Computed values

| crystal | space group | system | method | lowest optical phonon at the zone centre (negative if imaginary) [cm⁻¹] |
|---|---|---|---|---|
| monoclinic Na4H2O2BrCl | Pm | uniaxial ε_[010] = -3%, ε⊥ = 0 | r2SCAN | 66.59 |
| CuIr3 | Cmmm | - | r2SCAN | 56.41 |
| tetragonal Rb2TeO4 | I4/mmm | - | HSE06 | 95.77 |
| hexagonal W2GeC | P6_3/mmc | - | r2SCAN | 59.79 |
| monoclinic KRbMg3GeP4 | P2 | +2.4% axial strain in the [001] direction | HSE06 | 42.74 |
| CaLaMg4 | Immm | - | PBEsol | 55.15 |
| Mg4Pt2InAl | P-6m2 | - | HSE06 | 62.00 |
| tetragonal MgMnPt4Au2N2 | I4/mmm | lattice fixed to that of MgMnNi4Au2N2 | PBEsol | -93.58 |